e + ZrCl2(NH2)2 → NH2 + ZrCl2(NH2)+ + 2e (dissociative ionization, gas phase) / B2GP-PLYP-D3(BJ)//ωB97X-D3(BJ) (remark: not checked against measurements) / thermochemical threshold energy at 0 K 11.36 eV
the gas-phase dissociative electron attachment e⁻ + HfHCl2 → HfHCl⁻ + Cl / ωB97M-V//ωB97X-D3(BJ) (remark: not checked against measurements) / thermochemical threshold energy at 0 K 4.36 eV